Computed values

indium gallium oxide (amorphous, 3 In per 1 Ga), O atom (bonded to 4 In; to 3 In without the defect; 3.96 Å from the defect) at an O vacancy (charge 0; the missing O was bonded to 4 In; nearest metals In at 1.9 Å, In at 2.1 Å, In at 2.3 Å, In at 3.0 Å and Ga at 3.2 Å) | HSE06 on r2SCAN geometries (remark: such values missed their lab check; a learned potential made the glass; it may ionize in a larger cell) | ¹⁷O C_Q: 3.50 MHz